Computed values

- isolated slab with 4 metal-atom layers built from bulk P21/c ZrO2 in the (010) orientation, clean slab: r2SCAN+rVV10 (remark: not checked against measurements; the film left that phase as it relaxed, and what it became depends on the search) mean cation Bader charge in cation layer 1 (counted from the surface, mean of both faces) 2.62 e, mean cation Bader charge in cation layer 2 (counted from the surface, mean of both faces) 2.66 e
- a free-standing (101) film of 5 cation layers cut from tetragonal (P42/nmc) HfO2, indexed on a 3.6 × 3.6 × 5.2 Å cell, bare: r2SCAN+rVV10 (remark: not checked against measurements; it may have no barrier to the lower form; only metastable) mean cation Bader charge in cation layer 1 (counted from the surface, mean of both faces) 2.66 e, mean cation Bader charge in cation layer 2 (counted from the surface, mean of both faces) 2.68 e, mean cation Bader charge in cation layer 3 (counted from the surface, mean of both faces) 2.68 e